[r²SCAN with a full core hole] amorphous InGaZnO₄, O atom (neighbours Ga at 1.81 Å (which has 4 O), Zn at 1.96 Å (4 O), In at 2.00 Å (4 O); 2.56 Å from the defect) at an O vacancy (charge +2; the missing O was bonded to 2 In and 1 Zn; nearest metals In at 2.0 Å, In at 2.1 Å, Zn at 2.8 Å, Zn at 3.5 Å and Ga at 3.6 Å) (remark: such values missed their lab check; a learned potential made the glass; includes a lasting rearrangement of the glass): shift of the onset of the O K-edge absorption (relative to the same atom without the defect) = -0.83 eV, shift of the centroid of the O K-edge absorption (relative to the same atom without the defect) = -0.04 eV